## alpha-Al2O3 (space group R-3c), Hf on Al's site next to interstitial O, charge +2, spin 1/2, about C1 symmetry, nucleus: O with 4 Al at 1.89 to 1.95 Å, 2.27 Å from the atom with the most spin
DFT-HSE06 results
¹⁷O A-tensor eigenvalue of smallest magnitude: -0.22 MHz
principal component of A(¹⁷O) with the second-largest magnitude: -0.24 MHz
principal component of A(¹⁷O) with the largest absolute value: -23.6 MHz
core-polarization contribution to the ¹⁷O isotropic hyperfine coupling constant: 6.12 MHz

## monoclinic ZrO$_{2}$, tantalum dopant on a zirconium site next to the hydrogen interstitial, charge +1, spin 1/2, about C1 symmetry, nucleus: O with 1 H at 1.92 Å, 1 Ta at 2.06 Å and 2 Zr at 2.10 to 2.17 Å, 2.06 Å from the atom with the most spin
DFT-HSE06 results
remark: this charge is never the stable one
¹⁷O A-tensor eigenvalue of smallest magnitude: -2.54 MHz
principal component of A(¹⁷O) with the second-largest magnitude: 6.35 MHz
principal component of A(¹⁷O) with the largest absolute value: 8.04 MHz
core-polarization contribution to the ¹⁷O isotropic hyperfine coupling constant: 0.58 MHz

## monoclinic HfO2 (space group P21/c), Ba on Hf's site, charge -1, spin 1/2, about C1 symmetry, nucleus: O with 1 O at 2.04 Å and 4 Hf at 2.12 to 2.75 Å, with the most spin
DFT-HSE06 results
remark: this charge is never the stable one
¹⁷O A-tensor eigenvalue of smallest magnitude: 0.47 MHz
principal component of A(¹⁷O) with the second-largest magnitude: 2.16 MHz
principal component of A(¹⁷O) with the largest absolute value: -257 MHz
core-polarization contribution to the ¹⁷O isotropic hyperfine coupling constant: 74.1 MHz